Computed values

Q: What does HISS give for substitutional Al on an Ga site with added H near the amorphous SiO<sub>2</sub>/amorphous InGaZnO<sub>4</sub> interface (0.3 Å deep in a-InGaZnO<sub>4</sub>, measured from interface 1) (remark: one site in one model; shallow levels aren't counted)?
A: The charge state stable throughout the band gap of amorphous InGaZnO<sub>4</sub> is 1 e.

Q: What does HSE give for N on O's site with added F near the interface of amorphous Al2O3 on amorphous InGaZnO4 (0.2 Å into the amorphous InGaZnO4 from interface 1) (remark: one site in one model; shallow levels aren't counted; includes a wider rearrangement of the stack; its depth differs with its charge)?
A: The charge state stable throughout the band gap of amorphous InGaZnO<sub>4</sub> is 4 e.